DFT results

SnGe2SiSe4S4 (P2) by r2SCAN meta-GGA → electron effective mass m* 0.67 m_e
La8SbP3Te4 (R-3m), Se substituting for P (Se_P), 1 out of 6 by PET-OMAD-S (machine-learned potential) → energy of substitution -0.85 eV
CrMnCsF6 (P312), neutral Cr self-interstitial (Cr_i), 27 atoms per supercell by PBEsol+DMFT → largest local d moment surviving at long times in the paramagnet 4.910 μ_B, largest unscreened (instantaneous) d-shell local moment 4.919 μ_B
Cu2PtC6N8H6 (P-3m1), neutral Cu monovacancy (V_Cu), 69 atoms per supercell by r2SCAN+D3(BJ) → average displacement of first-nearest-neighbor atoms away from the defect site 0.117 angstrom, max. displacement of host atoms 0.828 angstrom
(110) LaCa4Se5 surface (I4/mmm), 8.9 Å thick film by HSE06 hybrid DFT (remark: doubtful: it includes the strain energy of another functional's geometry) → specific surface energy 0.42 J/m^2
V2Te3 (C2/m) by PET-MAD-S 1.6 (machine-learned potential) (remark: doubtful: it includes the strain energy of another functional's geometry) → ΔEf -0.38 eV atom⁻¹
RuNbTa2 (Fm-3m) by r2SCAN meta-GGA → volume per atom 16.6 Å³ per atom
Cu2SiTe3 (Cc), As substituting for Te (As_Te) (site 3 of 3), 1 out of 18 by HSE06 hybrid DFT → energy of substitution 0.97 eV